DFT (r2SCAN) gives a (111) slab of Ti2PoO6 (C2/c) (remark: perhaps lowered by a distortion) a specific surface energy of 0.89 J m-2. hybrid DFT (HSE06) predicts that Ba3SrZr4O12 (Cmcm) has a calculated energy band gap of 4.84 eV. Boltzmann equation in r2SCAN+rVV10 predicts that Mg3Sb2 (P-3m1) has a wave-like tunneling fraction of the lattice thermal conductivity at 300 K from the Boltzmann transport equation with r2SCAN of 9.00 %, a ratio of maximum to minimum directional lattice thermal conductivity at 300 K from the Boltzmann transport equation with the r2SCAN functional of 1.02, a smallest principal value of the lattice thermal conductivity tensor at 300 K from the Boltzmann transport equation with r²SCAN of 1.54 W/(m·K), an average phonon linewidth-to-frequency ratio at 300 K from the Boltzmann transport equation with r2SCAN of 6.00 % and a BTE-calculated mean phonon thermal conductivity κ_ph at 300 K using the r²SCAN functional of 1.55 W/(m·K). Measurements on Mg3Sb2 (P-3m1) find a thermal conductivity of 1.4 W/(m K) (300 K). DFT (r2SCAN) predicts that zirconium nitride (Zr3N4) (Cmmm) has a ρ of 5.80 g/cc, an energy relative to competing phases of 228 meV atom⁻¹, a cohesive energy of 6.75 eV atom⁻¹ and a density of states at the Fermi level of 0.20 per eV per atom. In the lab, Zr3N4 (phase not stated) shows a density of 5.9 g/cm³. DFT (r2SCAN) predicts that Zn2SeS (P-4m2) has a ρ of 4.76 g/cc, an energy relative to competing phases of 10 meV atom⁻¹ and a cohesive energy of 3.01 eV atom⁻¹. hybrid DFT (HSE06) predicts that CsRbPbSnBi2 (P212121) has a calculated smallest direct gap of 1.58 eV and a calculated fundamental gap including spin–orbit effects of 1.24 eV. r2SCAN, Reuss's bound at 300 K predicts that BeGeN2 (Pna21) has a r2SCAN Reuss-averaged bulk modulus at 300 K of 200.6 GPa. DFT (r2SCAN) gives gallium aluminum nitride (GaAl3N4) (P-43m) a formation energy per atom of -1.37 eV atom⁻¹. hybrid DFT (HSE06) gives InGa3Sb4 (P-43m) a calculated energy band gap of 0.44 eV. In the lab, Ga0.75In0.25Sb (alloy, F-43m) shows a band gap of 0.5 eV (polycrystal, 300 K, electrical and optical). r2SCAN+rVV10 predicts that FeHf4S8 (F-43m) has a formation energy per atom of -1.59 eV atom⁻¹. DFT (r2SCAN) predicts that nickel gallium oxide (NiGaO2) (P21/m) has a ρ of 6.16 g/cc, an energy relative to competing phases of 181 meV atom⁻¹ and a cohesive energy of 4.74 eV atom⁻¹. r2SCAN with independent particles and HSE06's gap, where absorption reaches 1 per μm gives AgUS3 (Pnma) (remark: by direct transitions alone, 0.13 eV above the indirect gap) a threshold energy hν for an absorption coefficient of 1 per micron of 1.67 eV. DFT (r2SCAN) gives the (110) surface of MgAgAl (Cmcm) a specific surface energy of 0.89 J m-2. DFT (r2SCAN) gives palladium germanide (Pd8Ge) (Cmmm) an atomic volume of 15.4 A^3/atom. r2SCAN+rVV10 predicts that BeNH (P4/nmm) has a formation energy per atom of -0.91 eV atom⁻¹. DFT (LDA) gives calcium nickel oxide (Ca4NiO3) (P4mm) a formation energy per atom of -2.43 eV atom⁻¹.